* scandium oxybromide (space group Pmmn, orthorhombic): HSE06 calculated band gap 4.8 eV